Task: estimate the r2SCAN result for the S 2p core level of YCuS2 [Pnma] (reference: 2H-TaS2, in space group 194).
Answer: binding energy from the valence band top 161.31 eV, binding energy shift 0.50 eV, initial state part of the shift -0.17 eV and screening part of the shift 0.67 eV

Q: What does r²SCAN + spin-orbit coupling give for holes in La2Zr2O5Se2 [I4/mmm]?
A: The highest power factor over relaxation time (with a coefficient of at least 100 microvolt per K, 900 K) is 16 ×10¹⁰ W/(m K² s).

Q: What does r2SCAN give for CaCr2Se4 [P2/m]?
A: The isochoric specific heat at 298 K is 0.356 J/(g K).

Task: estimate the r²SCAN+rVV10 result for BaIn2Te4 [Cccm].
Answer: energy above hull 0.0 meV/atom, cohesive energy 3.46 eV/atom, density 5.51 g/cm³ and formation energy with spin-orbit coupling -0.954 eV/atom

Task: estimate the r²SCAN + spin-orbit coupling result for electrons in monazite-type LaAsO4.
Answer: highest power factor over relaxation time (300 K) 2.8 ×10¹⁰ W/(m K² s), highest power factor over relaxation time (600 K) 5.0 ×10¹⁰ W/(m K² s) and highest power factor over relaxation time (900 K) 5.5 ×10¹⁰ W/(m K² s)

Q: What does r²SCAN + spin-orbit coupling give for holes in NH4AsO2 [P21/c]?
A: The Seebeck coefficient at 300 K (doping 1e+18 per cm³) is 688 μV/K, the Seebeck coefficient at 300 K (doping 1e+19 per cm³) is 490 μV/K, the Seebeck coefficient at 300 K (doping 1e+20 per cm³) is 295 μV/K and the Seebeck coefficient at 300 K (doping 1e+21 per cm³) is 118 μV/K.

Q: What does r2SCAN give for K3ScSi2O7 [P63/mmc]?
A: The formation energy is -2.92 eV per atom.

Task: estimate the r²SCAN + spin-orbit coupling result for electrons in CaLaAgF6 [P3].
Answer: highest power factor over relaxation time (300 K) 3.5 ×10¹⁰ W/(m K² s), highest power factor over relaxation time (600 K) 9.3 ×10¹⁰ W/(m K² s) and highest power factor over relaxation time (900 K) 16 ×10¹⁰ W/(m K² s)

Q: What does r2SCAN give for ErTi2Ga4 [I4/mmm]?
A: The mean phonon frequency (Er) is 100 cm-1, the mean phonon frequency (Ti) is 217 cm-1 and the mean phonon frequency (Ga) is 149 cm-1.

Task: estimate the r²SCAN+U result for Mg2MnF6 [P-31m] (temperature: 300 K).
Answer: median free path (heat carriers) 21 nm, median speed (heat carriers) 3.0 km/s and median lifetime (heat carriers) 6.1 ps

Q: What does PBEsol+U give for calcite-type VBO3?
A: The electronic permittivity is 5.06, the ionic permittivity is 4.91, the refractive index is 2.25, the birefringence is 0.084, the reflectance below the gap is 0.148 and the electronic polarisability is 6.13 Å³ per formula unit.

Q: What does r2SCAN give for aragonite-type PrBO3?
A: The rms displacement at 298 K (O, a) is 0.096 Å, the rms displacement at 298 K (O, b) is 0.082 Å and the rms displacement at 298 K (O, c) is 0.083 Å.

Task: estimate the r2SCAN result for BaZn2Al2 [I4/mmm].
Answer: rms displacement along one axis at 0 K (Ba) 0.038 Å, rms displacement along one axis at 0 K (Zn) 0.050 Å and rms displacement along one axis at 0 K (Al) 0.060 Å

Task: estimate the r2SCAN result for Sr2TeF2 [I4/mmm].
Answer: electronic permittivity 4.13, ionic permittivity 7.30, refractive index 2.03, birefringence 0.245, reflectance below the gap 0.116 and electronic polarisability 13.9 Å³ per formula unit

Q: What does r²SCAN+U+rVV10 give for HfVBr6 [P-31m] (temperature: 600 K)?
A: The frequency below which heat is carried in 100 nm grains (50%) is 36 cm-1 and the frequency below which heat is carried in 100 nm grains (90%) is 99 cm-1.

Q: What does r²SCAN + spin-orbit coupling give for electrons in Tl2CS3 [C2/c]?
A: The Seebeck coefficient at 900 K (doping 1e+18 per cm³) is -722 μV/K, the Seebeck coefficient at 900 K (doping 1e+19 per cm³) is -525 μV/K, the Seebeck coefficient at 900 K (doping 1e+20 per cm³) is -328 μV/K and the Seebeck coefficient at 900 K (doping 1e+21 per cm³) is -140 μV/K.